r2SCAN+rVV10 run on freestanding Hf0.5Zr0.5O2 membrane with (100) faces and 8 cation layers, derived from the tetragonal P42/nmc polymorph, 3.6 × 3.6 × 5.2 Å cell setting, Hf/Zr ordered in alternate layers, substitutional NH on 1 O site(s) per 37 Å² of each surface (remark: not checked against measurements; the bare film is only metastable; it may have no barrier to the lower form; sensitive to the arrangement of H; only metastable) finished: ionisation energy change ΔIE from the bare film (bulk band-edge reference, two-face average) = -0.64 eV